B20 PtAl (P213), r2SCAN structure / r2SCAN / resistivity–mean free path product, constant-λ approximation: 37.3 ×10⁻¹⁶ Ω m²
ZrOs (Pm-3m), r2SCAN structure / r2SCAN + SOC / resistivity–mean free path product, constant-λ approximation: 21.3 ×10⁻¹⁶ Ω m²